Computed values

DFT-r2SCAN predicts that the (11-20) surface of Ti3AsSe3 (space group P63/m) (9.8 Å film) has an E_surf of 0.98 J/m².
DFT-r2SCAN predicts that a (100)-oriented Ba2 H2 Te1 surface (space group I4/mmm, #139) (13.0 Å thick) has an E_surf of 0.79 J/m².
HSEsol predicts that the (10-11) surface of Ru2Pt3 (space group R-3m) (9.4 Å film) (remark: doubtful: it includes the strain energy of another functional's geometry) has an E_surf of 2.76 J/m².
DFT-PBEsol predicts that a (100)-oriented Cl1 O3 Sc1 Sr2 surface (space group P4/nmm, #129) (4.1 Å thick) has an E_surf of 0.69 J/m².
DFT-PBEsol gives the (10-10) surface of HfMoSi (space group P-62m) (6.1 Å film) an E_surf of 2.64 J/m².
DFT-PBEsol gives a (001)-oriented B2 Mo1 Ni1 surface (space group Pnma, #62) (13.4 Å thick) an E_surf of 2.43 J/m².
DFT-HSE06 gives a (100)-oriented D023 MgAg₃ surface (6.1 Å thick) (remark: doubtful: it includes the strain energy of another functional's geometry) an E_surf of 0.93 J/m².
PET-MAD-S 1.6 (machine-learned potential) gives the (110) surface of TaN (space group I41md) (13.3 Å film) an E_surf of 3.06 J/m².